Simulation summary

At the DFT (PBEsol) level, the band of the O-H stretch of hydrogen-bonded OH bonded to Si (one mode per cell) at the reacting site before the step O-H* + O-MoCl4* → (O)2MoCl3* + HCl (earlier: MoCl5 binds at O-H and loses Cl as HCl) on a-SiO₂ surface at a coverage of 4.1 OH/nm² (1.5 nm² cell) (remark: such values missed their lab check in r2SCAN+rVV10; one small patch, and a learned potential made the glass) shows a harmonic frequency ω of 3513 cm⁻¹.